Relaxed structures from a DFT study of interstitial Cu at the Te core of the Frank partial of interstitial type in CdTe (F-43m)

They can include metastable forms and reference structures, such as a clean host or a free molecule. Learned potentials proposed many of the starting structures, and made any amorphous part.

The defect in the dipole's cell (Cd312CuTe312, charge +1), relaxed in r2SCAN:
625
Lattice="24.1519 -24.6526 0.0031 23.9229 24.6526 -0.1369 0 0 18.5481" pbc="T T T"
Cd 41.668 2.277 -0.11
Te 33.539 3.314 -0.06
Cd 35.858 5.035 -0.056
Te 28.033 7.082 -0.078
Cd 22.59 8.018 -0.065
Cd 30.712 8.091 -0.104
Te 22.667 10.866 -0.087
Cd 25.362 11.788 -0.103
Cd 17.412 12.206 -0.066
Te 27.927 -15.612 -0.026
Cd 30.612 -14.752 -0.019
Te 14.681 -12.547 0.003
Te 30.626 -11.937 -0.021
Te 22.632 -11.827 -0.028
Cd 17.247 -11.283 -0.012
Cd 33.393 -11.327 -0.018
Cd 25.3 -10.851 -0.028
Te 33.354 -8.478 -0.02
Te 17.356 -8.428 -0.01
Cd 12.041 -8.257 0.015
Te 25.335 -8.01 -0.027
Cd 36.132 -7.931 -0.009
Cd 19.932 -7.178 -0.022
Cd 28.039 -7.106 -0.024
Te 12.188 -5.411 0.042
Cd 6.742 -5.14 0.001
Te 36.083 -5.056 0.031
Te 19.957 -4.307 -0.016
Te 28.096 -4.256 -0.02
Cd 30.839 -3.424 -0.012
Cd 22.64 -3.31 -0.02
Te 6.689 -2.313 0.022
Te 22.6 -0.451 -0.024
Te 30.85 -0.539 0.016
Cd 33.579 0.352 -0.008
Cd 17.13 0.472 -0.023
Cd 25.331 0.459 -0.015
Te 25.298 3.311 -0.039
Te 17.002 3.391 0.033
Cd 28.027 4.226 -0.045
Cd 19.766 4.279 -0.021
Te 19.858 7.152 -0.049
Te 11.85 8.596 0.038
Cd 14.689 8.805 -0.015
Te 14.632 11.668 -0.031
Cu 12.145 -1.331 0.277
Cd 11.809 5.848 0.313
Cd 37.748 1.978 1.09
Cd 40.505 -1.37 2.003
Te 8.084 1.546 2.015
Te 43.127 -2.339 2.108
Cd 14.071 -1.108 2.144
Cd 45.512 2.392 2.126
Cd 24.121 23.226 2.144
Te 40.239 -5.798 2.186
Cd 42.991 -5.143 2.168
Te 15.998 -4.7 2.243
Cd 8.039 -1.25 2.232
Te 40.364 1.413 2.201
Cd 5.377 2.4 2.181
Te 12.846 4.14 2.238
Te 37.401 4.511 2.242
Cd 39.963 5.756 2.152
Te 32.096 7.175 2.214
Cd 26.661 8.011 2.24
Cd 34.556 8.665 2.161
Te 26.717 10.86 2.216
Te 34.68 11.515 2.182
Cd 21.37 11.871 2.234
Cd 29.384 11.875 2.2
Te 21.403 14.706 2.204
Te 29.439 14.731 2.184
Cd 24.094 15.601 2.194
Cd 32.024 15.924 2.185
Cd 16.083 16.042 2.223
Te 24.097 18.432 2.166
Cd 26.746 19.408 2.172
Te 24.225 -23.257 2.266
Te 21.396 -19.446 2.29
Cd 24.015 -18.422 2.286
Te 16.009 -16.079 2.31
Te 31.919 -15.733 2.293
Te 23.962 -15.597 2.289
Cd 18.606 -14.919 2.296
Cd 26.616 -14.63 2.287
Te 34.681 -12.328 2.327
Te 18.654 -12.082 2.3
Cd 13.287 -11.791 2.329
Te 26.63 -11.802 2.293
Cd 21.263 -10.935 2.292
Cd 29.33 -10.925 2.295
Te 37.424 -9.031 2.303
Te 21.307 -8.083 2.293
Te 29.359 -8.091 2.296
Cd 15.941 -7.578 2.278
Cd 32.11 -7.352 2.295
Cd 23.979 -7.085 2.294
Te 8.189 -5.892 2.301
Cd 10.756 -4.664 2.346
Te 32.137 -4.486 2.306
Te 24.021 -4.233 2.292
Cd 18.558 -3.405 2.297
Cd 26.732 -3.316 2.299
Te 2.838 -2.408 2.313
Te 18.477 -0.502 2.3
Te 26.738 -0.462 2.299
Cd 29.469 0.435 2.33
Cd 21.204 0.477 2.289
Te 21.156 3.337 2.297
Te 29.43 3.298 2.276
Cd 23.903 4.227 2.284
Cd 32.132 4.273 2.254
Cd 15.624 4.636 2.3
Te 5.053 5.209 2.268
Cd 7.689 6.117 2.291
Te 23.952 7.078 2.255
Te 15.835 7.536 2.292
Cd 18.593 8.236 2.273
Te 18.638 11.089 2.254
Cd 13.336 12.762 2.29
Te 13.425 -8.943 2.357
Cd 34.92 -3.812 2.367
Te 10.863 -1.797 2.402
Te 34.886 -0.876 2.355
Cd 10.528 9.507 2.392
Cd 37.069 0.026 4.004
Te 39.056 -2.041 4.33
Cd 44.394 -1.416 4.44
Cd 25.518 -22.239 4.541
Cd 38.912 -4.825 4.504
Te 4.019 1.439 4.479
Te 44.307 1.392 4.454
Cd 8.99 2.364 4.536
Te 41.394 5.073 4.479
Cd 11.773 5.508 4.456
Te 35.958 7.903 4.479
Cd 30.716 8.097 4.532
Cd 38.489 9.252 4.493
Te 30.754 10.972 4.518
Cd 25.369 11.796 4.535
Cd 33.288 12.303 4.504
Te 25.419 14.639 4.51
Te 17.367 15.006 4.543
Cd 28.08 15.63 4.504
Cd 20.112 15.709 4.522
Te 20.126 18.526 4.487
Te 28.096 18.472 4.479
Cd 22.807 19.414 4.488
Te 22.871 22.242 4.463
Te 25.306 -19.415 4.596
Cd 20.082 -18.529 4.615
Cd 27.937 -18.437 4.592
Te 20.009 -15.717 4.615
Te 27.921 -15.618 4.6
Cd 22.635 -14.657 4.611
Cd 30.601 -14.749 4.594
Te 14.695 -12.555 4.636
Te 30.624 -11.934 4.614
Te 22.631 -11.823 4.614
Cd 17.247 -11.258 4.607
Cd 33.383 -11.292 4.644
Cd 25.301 -10.849 4.613
Te 9.492 -9.503 4.644
Te 33.352 -8.454 4.623
Te 17.34 -8.404 4.594
Te 25.337 -8.008 4.614
Cd 36.135 -7.927 4.628
Cd 19.928 -7.185 4.609
Cd 28.041 -7.104 4.618
Cd 6.777 -5.086 4.606
Te 19.964 -4.315 4.595
Te 28.096 -4.255 4.621
Cd 30.84 -3.426 4.624
Cd 22.643 -3.307 4.606
Te 6.836 -2.255 4.571
Cd 4.148 -1.379 4.596
Te 22.616 -0.45 4.598
Cd 33.576 0.354 4.633
Cd 25.342 0.461 4.614
Cd 41.653 2.275 4.553
Te 25.307 3.313 4.602
Te 33.54 3.316 4.576
Te 16.971 3.405 4.6
Cd 28.033 4.23 4.594
Cd 19.74 4.281 4.609
Cd 35.855 5.045 4.58
Te 8.973 5.168 4.604
Te 28.037 7.086 4.558
Te 19.862 7.154 4.593
Cd 22.593 8.02 4.577
Te 11.835 8.342 4.641
Cd 14.641 8.767 4.599
Te 22.675 10.869 4.551
Te 14.594 11.626 4.609
Cd 17.375 12.176 4.569
Cd 12.015 -8.152 4.667
Te 12.11 -5.304 4.729
Te 36.085 -5.052 4.67
Cd 14.678 -4.033 4.657
Te 30.848 -0.54 4.655
Cd 17.193 0.491 4.663
Te 14.683 -1.131 4.752
Te 11.756 1.811 4.909
Cd 11.716 -1.031 5.011
Cd 37.729 1.986 5.683
Cd 40.492 -1.372 6.649
Te 40.231 -5.801 6.822
Cd 42.981 -5.145 6.807
Te 43.113 -2.34 6.756
Te 7.692 1.397 6.795
Te 40.326 1.409 6.847
Cd 45.58 2.382 6.753
Cd 39.955 5.758 6.791
Cd 34.557 8.663 6.802
Te 34.682 11.512 6.82
Cd 29.387 11.881 6.837
Te 21.406 14.703 6.838
Te 29.441 14.736 6.823
Cd 24.098 15.601 6.827
Cd 32.018 15.954 6.821
Te 24.119 18.434 6.799
Cd 26.771 19.415 6.797
Cd 24.163 23.241 6.759
Te 24.305 -23.24 6.885
Te 21.407 -19.457 6.926
Te 29.208 -19.399 6.921
Cd 24.021 -18.426 6.914
Te 16.005 -16.076 6.95
Te 31.904 -15.703 6.921
Te 23.97 -15.6 6.925
Cd 18.599 -14.906 6.928
Cd 26.628 -14.639 6.925
Te 34.686 -12.381 6.937
Te 18.644 -12.069 6.928
Cd 13.287 -11.792 6.949
Te 26.632 -11.808 6.93
Cd 21.257 -10.93 6.932
Cd 29.329 -10.931 6.934
Te 37.417 -9.037 6.94
Te 21.301 -8.078 6.93
Te 29.361 -8.095 6.936
Cd 15.971 -7.649 6.947
Cd 32.109 -7.341 6.944
Cd 23.973 -7.079 6.929
Te 8.159 -5.864 6.944
Te 16.104 -4.79 6.944
Te 32.141 -4.477 6.946
Te 24.01 -4.227 6.93
Cd 18.609 -3.389 6.919
Cd 26.723 -3.313 6.937
Te 2.884 -2.398 6.903
Cd 8.102 -1.409 6.938
Te 18.566 -0.503 6.943
Te 26.732 -0.459 6.94
Cd 21.256 0.489 6.927
Cd 5.08 2.447 6.874
Te 21.155 3.347 6.925
Te 29.431 3.299 6.914
Cd 23.899 4.234 6.917
Cd 32.133 4.274 6.891
Te 37.396 4.505 6.875
Cd 7.711 6.16 6.91
Te 23.96 7.083 6.894
Te 32.096 7.176 6.851
Te 15.809 7.513 6.928
Cd 26.668 8.016 6.877
Cd 18.584 8.231 6.911
Cd 10.532 9.432 6.935
Te 26.721 10.865 6.853
Te 18.63 11.082 6.888
Cd 21.365 11.867 6.867
Cd 13.33 12.757 6.932
Cd 16.076 16.038 6.859
Te 13.428 -8.95 6.964
Cd 34.926 -3.802 7.004
Te 34.903 -0.864 6.991
Cd 29.463 0.434 6.968
Cd 15.904 4.571 7.001
Cd 10.678 -4.534 7.07
Te 12.978 4.733 7.109
Te 10.798 -1.751 7.481
Te 12.029 2.141 7.633
Cd 37.068 0.037 8.671
Te 14.562 -0.927 8.791
Cd 9.228 2.525 8.801
Te 39.045 -2.047 8.974
Cd 38.909 -4.831 9.145
Cd 44.419 -1.418 9.068
Te 44.325 1.391 9.066
Te 41.4 5.072 9.109
Te 35.96 7.896 9.117
Cd 38.484 9.261 9.132
Cd 33.289 12.312 9.136
Te 25.412 14.635 9.148
Cd 28.072 15.623 9.141
Te 20.138 18.537 9.119
Te 28.077 18.463 9.125
Cd 22.82 19.424 9.113
Te 22.902 22.25 9.079
Cd 25.473 -22.229 9.244
Te 25.297 -19.406 9.239
Cd 20.087 -18.527 9.243
Cd 27.928 -18.429 9.242
Te 20.007 -15.714 9.243
Te 27.927 -15.612 9.248
Cd 22.634 -14.66 9.242
Te 22.632 -11.826 9.247
Cd 25.299 -10.848 9.246
Te 25.333 -8.007 9.247
Cd 14.659 -3.776 9.151
Cd 4.083 -1.394 9.246
Te 3.959 1.425 9.229
Cd 41.67 2.275 9.165
Te 25.304 3.315 9.236
Te 33.539 3.315 9.214
Cd 28.031 4.231 9.23
Cd 35.858 5.036 9.218
Te 9.051 5.261 9.218
Te 19.86 7.145 9.225
Te 28.038 7.088 9.196
Cd 22.588 8.018 9.209
Cd 30.716 8.1 9.17
Te 22.669 10.867 9.187
Te 30.757 10.975 9.155
Te 14.627 11.659 9.243
Cd 25.364 11.792 9.171
Cd 17.407 12.201 9.209
Te 17.382 15.027 9.178
Cd 20.128 15.721 9.156
Cd 30.613 -14.754 9.257
Te 14.683 -12.547 9.272
Te 30.626 -11.939 9.254
Cd 17.251 -11.29 9.26
Cd 33.392 -11.329 9.256
Te 9.5 -9.496 9.268
Te 33.353 -8.48 9.253
Te 17.367 -8.439 9.262
Cd 12.041 -8.173 9.288
Cd 36.13 -7.932 9.265
Cd 19.934 -7.171 9.251
Cd 28.037 -7.103 9.251
Te 12.209 -5.339 9.309
Cd 6.761 -5.111 9.277
Te 36.081 -5.057 9.305
Te 19.96 -4.304 9.257
Te 28.094 -4.254 9.255
Cd 30.837 -3.422 9.262
Cd 22.639 -3.307 9.254
Te 6.752 -2.287 9.262
Te 30.848 -0.538 9.291
Te 22.619 -0.449 9.258
Cd 17.057 0.329 9.258
Cd 33.578 0.353 9.267
Cd 25.342 0.463 9.262
Te 17.013 3.335 9.309
Cd 19.745 4.266 9.254
Te 11.851 8.561 9.31
Cd 14.687 8.796 9.259
Cd 11.813 5.805 9.579
Cd 37.748 1.977 10.363
Cd 40.503 -1.371 11.277
Cd 13.647 -1.077 11.318
Te 8.101 1.56 11.285
Cd 42.99 -5.144 11.441
Te 43.125 -2.339 11.381
Cd 45.517 2.391 11.401
Cd 39.963 5.753 11.425
Cd 34.556 8.668 11.434
Te 24.104 18.434 11.439
Cd 26.753 19.412 11.44
Cd 24.143 23.225 11.413
Te 24.231 -23.258 11.541
Cd 15.944 -7.575 11.541
Te 40.238 -5.799 11.459
Te 16.012 -4.713 11.491
Cd 8.065 -1.233 11.5
Te 40.364 1.412 11.475
Cd 5.391 2.4 11.452
Te 12.852 4.119 11.527
Cd 32.132 4.274 11.527
Te 37.401 4.511 11.515
Cd 15.636 4.613 11.538
Te 5.056 5.208 11.543
Te 23.954 7.08 11.529
Te 32.097 7.176 11.487
Cd 26.662 8.015 11.513
Cd 18.589 8.231 11.542
Te 26.721 10.864 11.489
Te 18.637 11.085 11.527
Te 34.681 11.516 11.453
Cd 21.368 11.871 11.506
Cd 29.388 11.882 11.472
Te 21.405 14.705 11.478
Te 29.448 14.739 11.457
Cd 24.096 15.602 11.466
Cd 32.031 15.944 11.452
Cd 16.081 16.041 11.496
Te 21.398 -19.447 11.565
Cd 24.018 -18.424 11.56
Te 16.01 -16.081 11.58
Te 31.922 -15.745 11.563
Te 23.962 -15.598 11.564
Cd 18.608 -14.924 11.569
Cd 26.615 -14.63 11.561
Te 34.681 -12.335 11.598
Te 18.658 -12.088 11.573
Cd 13.285 -11.783 11.593
Te 26.629 -11.801 11.566
Cd 21.263 -10.932 11.566
Cd 29.328 -10.925 11.568
Te 37.422 -9.032 11.577
Te 13.427 -8.938 11.612
Te 21.306 -8.08 11.568
Te 29.357 -8.091 11.57
Cd 32.109 -7.352 11.568
Cd 23.978 -7.082 11.569
Te 8.217 -5.872 11.572
Cd 10.784 -4.611 11.624
Te 32.136 -4.486 11.58
Te 24.019 -4.231 11.569
Cd 34.919 -3.813 11.641
Cd 18.555 -3.401 11.574
Cd 26.73 -3.314 11.575
Te 2.863 -2.405 11.574
Te 34.885 -0.877 11.629
Te 18.5 -0.509 11.581
Te 26.738 -0.46 11.582
Cd 29.468 0.436 11.608
Cd 21.207 0.478 11.565
Te 21.16 3.338 11.569
Te 29.43 3.299 11.551
Cd 23.903 4.23 11.556
Cd 7.697 6.103 11.554
Te 15.834 7.523 11.562
Cd 13.335 12.76 11.562
Cd 10.531 9.498 11.654
Te 10.88 -1.771 11.762
Cd 37.068 0.027 13.277
Te 39.054 -2.041 13.603
Cd 44.398 -1.416 13.708
Te 4.03 1.434 13.75
Te 44.307 1.391 13.727
Cd 11.778 5.517 13.717
Te 22.876 22.242 13.726
Cd 25.527 -22.241 13.814
Cd 38.912 -4.825 13.777
Cd 41.653 2.275 13.826
Cd 9.021 2.366 13.8
Te 33.539 3.315 13.85
Te 41.394 5.073 13.753
Te 28.036 7.084 13.831
Te 35.957 7.901 13.751
Cd 22.59 8.017 13.848
Cd 30.714 8.096 13.805
Cd 38.489 9.249 13.763
Te 22.674 10.867 13.823
Te 30.753 10.971 13.791
Cd 25.369 11.796 13.807
Cd 17.377 12.177 13.84
Cd 33.288 12.3 13.774
Te 25.42 14.64 13.782
Te 17.368 15.007 13.816
Cd 28.081 15.632 13.772
Cd 20.113 15.709 13.794
Te 20.127 18.527 13.76
Te 28.099 18.475 13.751
Cd 22.808 19.415 13.757
Te 25.309 -19.417 13.869
Cd 20.082 -18.53 13.889
Cd 27.939 -18.436 13.864
Te 20.008 -15.717 13.892
Te 27.922 -15.618 13.873
Cd 30.603 -14.752 13.86
Cd 22.634 -14.657 13.884
Te 14.694 -12.558 13.9
Te 30.624 -11.936 13.884
Te 22.63 -11.823 13.888
Cd 17.248 -11.266 13.878
Cd 33.383 -11.293 13.912
Cd 25.299 -10.849 13.887
Te 9.493 -9.507 13.912
Te 33.352 -8.454 13.895
Te 17.344 -8.413 13.858
Cd 12.024 -8.172 13.93
Te 25.336 -8.008 13.889
Cd 36.135 -7.927 13.901
Cd 19.927 -7.184 13.886
Cd 28.041 -7.105 13.892
Cd 6.78 -5.08 13.857
Te 36.085 -5.052 13.943
Te 19.961 -4.314 13.878
Te 28.095 -4.256 13.895
Cd 14.693 -3.996 13.878
Cd 30.839 -3.427 13.899
Cd 22.64 -3.308 13.883
Te 6.86 -2.246 13.851
Cd 4.164 -1.386 13.866
Te 14.633 -1.127 13.895
Te 22.604 -0.451 13.886
Te 30.848 -0.541 13.931
Cd 33.576 0.353 13.908
Cd 17.117 0.459 13.89
Cd 25.332 0.459 13.895
Te 25.304 3.311 13.876
Te 16.965 3.39 13.862
Cd 28.031 4.228 13.868
Cd 19.731 4.272 13.874
Cd 35.854 5.043 13.853
Te 8.979 5.169 13.879
Te 19.859 7.148 13.863
Te 11.838 8.348 13.912
Cd 14.644 8.77 13.859
Te 14.595 11.628 13.881
Te 12.142 -5.329 13.992
Cd 11.708 -1.048 14.344
Te 11.769 1.793 14.257
Cd 37.729 1.987 14.955
Cd 40.494 -1.372 15.921
Te 43.115 -2.34 16.025
Cd 45.579 2.383 16.025
Cd 24.155 23.242 16.027
Te 40.232 -5.8 16.095
Cd 42.982 -5.144 16.079
Te 7.712 1.439 16.08
Te 40.326 1.409 16.12
Cd 5.075 2.445 16.146
Te 37.396 4.506 16.149
Cd 39.954 5.761 16.064
Te 32.093 7.172 16.125
Cd 26.662 8.009 16.15
Cd 34.556 8.657 16.075
Te 26.715 10.858 16.127
Te 34.679 11.504 16.091
Cd 21.366 11.867 16.139
Cd 29.382 11.871 16.109
Te 21.405 14.703 16.111
Te 29.429 14.726 16.095
Cd 24.097 15.6 16.099
Cd 32.007 15.929 16.085
Cd 16.077 16.039 16.131
Te 24.115 18.433 16.071
Cd 26.766 19.414 16.065
Te 24.304 -23.239 16.156
Te 21.406 -19.456 16.2
Te 29.208 -19.4 16.195
Cd 24.021 -18.427 16.186
Te 16.003 -16.073 16.223
Te 31.903 -15.7 16.192
Te 23.971 -15.601 16.198
Cd 18.597 -14.905 16.203
Cd 26.628 -14.64 16.198
Te 34.686 -12.374 16.209
Te 18.64 -12.067 16.205
Cd 13.29 -11.814 16.218
Te 26.633 -11.809 16.203
Cd 21.255 -10.932 16.206
Cd 29.331 -10.933 16.205
Te 13.434 -8.972 16.231
Te 37.419 -9.035 16.213
Te 21.299 -8.08 16.206
Te 29.363 -8.096 16.208
Cd 15.974 -7.664 16.205
Cd 32.111 -7.342 16.217
Cd 23.972 -7.081 16.205
Te 8.128 -5.888 16.212
Te 16.1 -4.801 16.178
Te 32.142 -4.478 16.22
Te 24.01 -4.23 16.206
Cd 18.602 -3.398 16.201
Cd 26.723 -3.316 16.212
Te 2.876 -2.4 16.165
Te 18.5 -0.504 16.209
Te 26.729 -0.462 16.217
Cd 29.461 0.432 16.243
Cd 21.215 0.479 16.202
Te 21.144 3.339 16.195
Te 29.429 3.296 16.189
Cd 23.893 4.226 16.189
Cd 32.132 4.27 16.165
Cd 15.901 4.588 16.233
Cd 7.708 6.164 16.179
Te 23.954 7.076 16.166
Te 15.808 7.525 16.197
Cd 18.588 8.234 16.178
Cd 10.529 9.441 16.201
Te 18.631 11.084 16.16
Cd 13.331 12.759 16.204
Cd 10.686 -4.678 16.324
Cd 34.927 -3.802 16.278
Cd 7.966 -1.353 16.279
Te 34.905 -0.864 16.265
Te 12.982 4.779 16.391
Te 10.703 -1.862 16.763
Te 12.032 2.203 16.967
Cd 37.07 0.037 17.945
Te 14.573 -1.019 18.015
Cd 9.218 2.557 18.119
Te 39.049 -2.046 18.247
Cd 44.416 -1.417 18.34
Te 44.322 1.392 18.338
Te 22.899 22.251 18.349
Cd 38.911 -4.83 18.419
Cd 14.644 -3.926 18.408
Te 41.398 5.074 18.383
Te 35.959 7.896 18.392
Cd 38.484 9.26 18.408
Te 30.749 10.966 18.428
Cd 33.284 12.293 18.41
Te 25.405 14.63 18.422
Cd 28.064 15.614 18.415
Cd 20.13 15.722 18.43
Te 20.137 18.538 18.393
Te 28.057 18.453 18.399
Cd 22.819 19.424 18.386
Cd 25.465 -22.226 18.516
Te 25.295 -19.405 18.512
Cd 20.085 -18.525 18.517
Cd 27.927 -18.428 18.515
Te 20.005 -15.712 18.519
Cd 22.634 -14.662 18.515
Te 9.481 -9.516 18.541
Cd 4.026 -1.392 18.526
Te 3.952 1.426 18.5
Te 9.049 5.292 18.5
Te 17.383 15.031 18.451
